[PBE] ordered In₁.₅Al₀.₅BN₃ (space group P31m) (remark: doubtful: the cell and its end members may not have kept one structure): ΔE_mix vs. P3m1 InAlN₂ and P3m1 InBN₂ = -3.307 meV per atom